Computed values

compound; case; method; activation energy Ea (reference: reactants adsorbed separately) [eV]
Langmuir–Hinshelwood step acac(ad) + O(ad) → CH3C(O)CHC(CH2)O(ad) + OH(ad) on Rh(100); acac: acetylacetonate; RPBE//rev-vdW-DF2; 0.94